When GdN4NaSi2 (Pca21) is calculated with HSE06 (remark: the magnetic order is undecided), the magnetic moment per atom is 0.9 μ_B/atom.

When RbZn3GaS5 (C2/c) is calculated with r2SCANh, the atomic volume is 22 Å³ per atom.

When double perovskite Ba2NbO6Y is calculated with HSE06, the magnetic moment per atom is 0.0 μ_B/atom.

When HI2Na3 (Immm) (without spin polarization) is calculated with r2SCAN+rVV10, the formation energy is -1.0 eV/atom.

When AsB2P (Pmc21) is calculated with HSE06, the calculated bandgap is 1.5 eV.

We ran r2SCAN+rVV10 on the (551) Cs2F6Si surface (Fm-3m) and found that its γ_surf is 0.2 J/m².

When the (30-31) AsCu3 surface (P63/mmc) is calculated with r²SCAN, the γ_surf is 0.9 J/m².

We ran r²SCAN on Ge4HfO10 (Pbcn) and found that its atomic volume is 10 Å³ per atom.